DFT results

According to PBEsol, AlCo4W in P-3m1 has a formation enthalpy of -0.12 eV per atom.
According to PBEsol, Cu6AlLi in P4/mmm has a N(E) within ~0.4 eV of EF of 0.296 states/eV per atom and a ΔE_mix vs. Pm-3m LiCu3 and Pm-3m AlCu3 of -13.96 meV/atom.
According to r2SCAN, Mo-site Re in MoTaSi in P-62m (1 of 9 replaced) has an energy of substitution of -0.31 eV.
According to MVS, N substituting for O in a sheet of OsTlOCl4 (1 in 4) has an electron work function of 6.87 eV.
At the r2SCAN+rVV10 level, the (100) surface of BaCoSi2 in Pmmn (7.7 Å film) shows a γ_surf of 1.26 J/m^2.
At the PBEsol level, a neutral vacant Y site (site 2 of 2) in GaSc2Y2N5 in R3m (30 atoms/cell) shows a largest local spin magnetic moment μ_spin of 0.173 μ_B.
At the HSE06 level, Al2ScSi2 in P-3m1 (remark: doubtful: it includes the strain energy of another functional's geometry) shows a formation enthalpy of -0.33 eV per atom.
According to MACE-MPA-0+D3(BJ) (machine-learned potential), Cd-site Al (next to 4 Se) in Cd3Se2Te in P31m (1 of 18 replaced) has an energy of substitution of 0.06 eV.
According to r2SCAN, NiWTi2 (110) in P4/mmm (6.6 Å thick film) has a calculated electronic band gap of 0.00 eV.
At the PBEsol level, TiZrHfSiO8 in I-4 shows a calculated density of 6.467 g/cm³, a mean NN distance of 1.817 Å, a lattice parameter along the a axis of 4.841 Å, a lattice parameter c of 10.38 Å, an average nearest-neighbor distance around Ti (CN = 4) of 1.845 Å and an average nearest-neighbor distance around Si (CN = 4) of 1.666 Å.
According to HISS, a film with its surfaces parallel to the (11-20) planes of IrB (t ≈ 14 Å, outermost Ir atoms replaced with Rh) has a calculated electronic band gap of 0.00 eV.
At the DD-RSH-CAM level, Bi2O3 in P31c shows a calculated electronic band gap of 2.75 eV. In experiments on Bi2O3 (α, monoclinic, P21/c), the band gap is 2.85 eV.